Simulation summary

crystal; functional; d_min (film–substrate) [Å]; interface dipole (ID) [eV]
C(0001) (P63/mmc)/PbF4(001) (I4/mmm); r²SCAN+rVV10; 2.79; -4.12